Calculations on an Al atom (bonded to 3 O at 1.68 to 1.73 Å; 2.0 Å from the defect's centre; 4.6 Å into the amorphous Al2O3 from the interface at the Ga face (0001) of GaN) at an O vacancy (charge +2; 4.8 Å into the amorphous Al2O3 from the interface at the Ga face (0001) of GaN) in a stack of Al2O3-covered GaN(0001) with PBEsol ΔSCF on HSE06 geometries (remark: atoms' shifts narrowly missed their lab check; one small model of the interface; the glass has partly ordered; includes a wider rearrangement of the stack; a final state kept from drawing electrons into an empty level; the frozen core made Al's shifts 12% off in test molecules) yield a final-state term of ΔEB(Al 2p) relative to the same atom in the defect-free model of -0.04 eV.